Calculated properties

At the LDA level, Ga1 In2 N6 Sc3 (Cm, no. 8) (remark: doubtful: it includes the strain energy of another functional's geometry) shows a mixing energy relative to InGa2N3 and InSc2N3 in the Cm structure of 68.04 meV per atom.